First-principles data

Zr5ZnSb3 (P6_3/mcm)
functional: r²SCAN
first-neighbor distance r(Zr–Zn): 2.73 angstrom
first-neighbor distance r(Zr–Zr): 2.92 angstrom
first-neighbor distance r(Zr–Sb): 2.95 angstrom